At the PBEsol level, CsCl-type MgY shows a near-Fermi-level density of states (DOS, window half-width ≈ 0.2 eV) of 1.240 states/eV per atom, an avg. Fermi velocity v$_F$ of 2.918 10⁵ m/s, a Drude ħω_p (rms average over x, y and z) of 3.785 eV and a ⟨ρλ⟩ (orientational average) of 11.25 10⁻¹⁶ Ω m².

According to r2SCAN, L12 ScGa$_3$ has a near-Fermi-level density of states (DOS, window half-width ≈ 0.2 eV) of 0.398 states/eV per atom.

Experimentally, Mo (Im-3m) at ambient pressure has a C11 of 441.6 GPa (single crystal). Experimentally, Mo (bcc, Im-3m) at ambient pressure has a shear modulus of 116 GPa, a Young's modulus of 320 GPa (293 K) and a C12 of 176 GPa. According to PBE, Mo (Im-3m) (at 5 GPa) has a near-Fermi-level density of states (DOS, window half-width ≈ 0.2 eV) of 0.627 states/eV per atom, an avg. Fermi velocity v$_F$ of 7.881 10⁵ m/s, an arithmetic mean of the Voigt and Reuss shear moduli of 124.0 GPa, a Hill-averaged Young's modulus of 324.5 GPa, an elastic tensor component C$_{11}$ of 489.8 GPa and an elastic tensor component C$_{12}$ of 178.2 GPa.

According to WC, WRuN (R3m, #160) has a near-Fermi-level density of states (DOS, window half-width ≈ 0.2 eV) of 0.481 states/eV per atom and an avg. Fermi velocity v$_F$ of 3.496 10⁵ m/s.

At the PBE level, PdAuSiSb (P3m1, #156) shows a near-Fermi-level density of states (DOS, window half-width ≈ 0.2 eV) of 0.417 states/eV per atom and an avg. Fermi velocity v$_F$ of 8.174 10⁵ m/s.

According to RPBE, IrPtSi$_2$ (P4/mmm, #123) (at the lattice parameters of IrPtAl$_2$) has a near-Fermi-level density of states (DOS, window half-width ≈ 0.2 eV) of 0.748 states/eV per atom and an avg. Fermi velocity v$_F$ of 5.011 10⁵ m/s.

According to PBE, AlB2-type NbB$_2$ has a near-Fermi-level density of states (DOS, window half-width ≈ 0.2 eV) of 0.358 states/eV per atom, an avg. Fermi velocity v$_F$ of 7.869 10⁵ m/s, a Drude ħω_p (rms average over x, y and z) of 8.279 eV, a Drude ħω_p (ab-plane component) of 8.182 eV, a c-axis Drude plasma frequency of 8.470 eV and a ⟨ρλ⟩ (orientational average) of 6.151 10⁻¹⁶ Ω m².

At the PBEsol level, MoPt$_2$ (Immm, #71) shows a near-Fermi-level density of states (DOS, window half-width ≈ 0.2 eV) of 0.595 states/eV per atom, an avg. Fermi velocity v$_F$ of 5.474 10⁵ m/s, an arithmetic mean of the Voigt and Reuss shear moduli of 156.3 GPa, a Hill-averaged Young's modulus of 401.0 GPa, a Hill-averaged Poisson ratio of 0.283 and a longitudinal acoustic velocity (polycrystalline average) of 5.340 km/s.

At the r2SCAN level, Ti$_3$NbN$_4$ (Pm$\bar{3}$m, #221) shows a near-Fermi-level density of states (DOS, window half-width ≈ 0.2 eV) of 0.425 states/eV per atom, an arithmetic mean of the Voigt and Reuss shear moduli of 206.6 GPa, a Hill-averaged Young's modulus of 505.4 GPa, an elastic tensor component C$_{11}$ of 691.4 GPa, an elastic tensor component C$_{12}$ of 111.3 GPa and an elastic tensor component C$_{44}$ of 164.1 GPa.

According to PBE, face-centered cubic Pt has a near-Fermi-level density of states (DOS, window half-width ≈ 0.2 eV) of 1.869 states/eV per atom and an avg. Fermi velocity v$_F$ of 4.141 10⁵ m/s.

According to PBE, Zr$_2$MoC (P6$_3$/mmc, #194) has a near-Fermi-level density of states (DOS, window half-width ≈ 0.2 eV) of 0.976 states/eV per atom.

At the PW91 level, NaZnSb (P4/nmm, #129) ((001) plane strained biaxially by +1%) shows a near-Fermi-level density of states (DOS, window half-width ≈ 0.2 eV) of 0.120 states/eV per atom.

According to LDA, LaZn (Pm-3m) has a near-Fermi-level density of states (DOS, window half-width ≈ 0.2 eV) of 0.972 states/eV per atom and an avg. Fermi velocity v$_F$ of 4.666 10⁵ m/s.

According to PBEsol, HfZr$_2$C$_3$ (P$\bar{3}$m1, #164) (at the lattice parameters of HfTa$_2$C$_3$) has a near-Fermi-level density of states (DOS, window half-width ≈ 0.2 eV) of 0.137 states/eV per atom, a Drude ħω_p (rms average over x, y and z) of 3.451 eV, a Drude ħω_p (ab-plane component) of 3.437 eV, a c-axis Drude plasma frequency of 3.478 eV, a ⟨ρλ⟩ (orientational average) of 27.84 10⁻¹⁶ Ω m² and an in-plane ρλ product of 28.05 10⁻¹⁶ Ω m².

According to LDA (VWN), A15 V$_3$Sb (remark: doubtful) has a near-Fermi-level density of states (DOS, window half-width ≈ 0.2 eV) of 0.580 states/eV per atom.

At the LDA level, NiAs-type PtSn (under an applied pressure of 2 GPa) shows a near-Fermi-level density of states (DOS, window half-width ≈ 0.2 eV) of 0.351 states/eV per atom and an avg. Fermi velocity v$_F$ of 9.932 10⁵ m/s.

According to r2SCAN, ZrTa2C3 (P-3m1) has a near-Fermi-level density of states (DOS, window half-width ≈ 0.2 eV) of 0.272 states/eV per atom, a Drude ħω_p (rms average over x, y and z) of 6.261 eV, a Drude ħω_p (ab-plane component) of 6.251 eV, a c-axis Drude plasma frequency of 6.283 eV, a ⟨ρλ⟩ (orientational average) of 10.57 10⁻¹⁶ Ω m² and an in-plane ρλ product of 10.57 10⁻¹⁶ Ω m².

According to PBEsol, ZrTe (P$\bar{6}$m2, #187) (-2.4% strain applied along the [0001] axis) has a near-Fermi-level density of states (DOS, window half-width ≈ 0.2 eV) of 0.166 states/eV per atom, an avg. Fermi velocity v$_F$ of 3.015 10⁵ m/s, an energy relative to the unstrained structure of 5.448 meV/atom and a stress along the uniaxial loading direction (positive for tension) of -3.079 GPa.

At the PBE level, Mo$_3$Rh (P$\bar{6}$m2, #187) shows a near-Fermi-level density of states (DOS, window half-width ≈ 0.2 eV) of 0.999 states/eV per atom and an avg. Fermi velocity v$_F$ of 3.940 10⁵ m/s.

At the r2SCAN+SOC level, TaMo$_2$Pt (P4$_2$/mmc, #131) shows a near-Fermi-level density of states (DOS, window half-width ≈ 0.2 eV) of 1.081 states/eV per atom.

At the AM05 level, antiperovskite Ni$_3$CdN ((001) plane strained biaxially by +2%) shows a near-Fermi-level density of states (DOS, window half-width ≈ 0.2 eV) of 0.673 states/eV per atom, an energy relative to the unstrained structure of 9.055 meV/atom and an average in-plane stress (tensile positive) of 6.373 GPa.

According to LDA, TiMo (Cmmm, #65) has a near-Fermi-level density of states (DOS, window half-width ≈ 0.2 eV) of 1.078 states/eV per atom and an avg. Fermi velocity v$_F$ of 4.894 10⁵ m/s.

According to r2SCAN, WMoCSi (P3m1, #156) has a near-Fermi-level density of states (DOS, window half-width ≈ 0.2 eV) of 0.311 states/eV per atom, an avg. Fermi velocity v$_F$ of 4.558 10⁵ m/s, a Drude ħω_p (rms average over x, y and z) of 3.928 eV, a Drude ħω_p (ab-plane component) of 3.385 eV, a c-axis Drude plasma frequency of 4.835 eV and a ⟨ρλ⟩ (orientational average) of 16.25 10⁻¹⁶ Ω m².

According to r2SCAN, CaPd$_2$As$_2$ (I4/mmm, #139) (at the lattice parameters of SrPd$_2$As$_2$) has a near-Fermi-level density of states (DOS, window half-width ≈ 0.2 eV) of 0.380 states/eV per atom.

According to PBEsol, VMoC (I$\bar{4}$m2, #119) has a near-Fermi-level density of states (DOS, window half-width ≈ 0.2 eV) of 0.701 states/eV per atom, an arithmetic mean of the Voigt and Reuss shear moduli of 132.3 GPa, a Hill-averaged Young's modulus of 333.3 GPa, an elastic tensor component C$_{11}$ of 579.5 GPa, an elastic tensor component C$_{12}$ of 115.9 GPa and an elastic tensor component C$_{13}$ of 135.7 GPa.

At the PW91 level, HfTi$_2$N$_3$ (I4/mmm, #139) shows a near-Fermi-level density of states (DOS, window half-width ≈ 0.2 eV) of 0.373 states/eV per atom.

At the WC level, ScAu$_2$ (I4/mmm, #139) shows a near-Fermi-level density of states (DOS, window half-width ≈ 0.2 eV) of 0.350 states/eV per atom and an avg. Fermi velocity v$_F$ of 5.802 10⁵ m/s.

According to PBEsol, TaTiRu$_2$ (P4/mmm, #123) has a near-Fermi-level density of states (DOS, window half-width ≈ 0.2 eV) of 0.776 states/eV per atom, an avg. Fermi velocity v$_F$ of 3.386 10⁵ m/s, an arithmetic mean of the Voigt and Reuss shear moduli of 87.29 GPa, a Hill-averaged Young's modulus of 234.8 GPa, an elastic tensor component C$_{11}$ of 384.1 GPa and an elastic tensor component C$_{12}$ of 150.1 GPa.

According to PBE, WSiC$_2$ (P$\bar{4}$m2, #115) has a near-Fermi-level density of states (DOS, window half-width ≈ 0.2 eV) of 0.681 states/eV per atom and an avg. Fermi velocity v$_F$ of 4.051 10⁵ m/s.

According to PBEsol, Ni3O (P6322) has a near-Fermi-level density of states (DOS, window half-width ≈ 0.2 eV) of 1.387 states/eV per atom, a spin polarization P close to the Fermi level of 4.21 % and a highest spin moment of any atom of 0.281 Bohr magnetons.

According to PBEsol, TaNb2N3 (P-62m) (on the lattice of TaW2N3) has a near-Fermi-level density of states (DOS, window half-width ≈ 0.2 eV) of 0.081 states/eV per atom.

According to PBE, shandite Ni$_3$Sn$_2$S$_2$ (under an applied pressure of 5 GPa) has a near-Fermi-level density of states (DOS, window half-width ≈ 0.2 eV) of 0.549 states/eV per atom.